{"formula": "rhombohedral AsCaHZn", "sg": "R-3m", "xc": "PBEsol+D3(BJ)", "volume [Å³ per atom]": 16.7}
{"formula": "CsClI6", "sg": "R-3m", "xc": "PBEsol", "transverse speed of sound in a polycrystal [km/s]": 0.961, "elastic Debye temperature [K]": 90.72}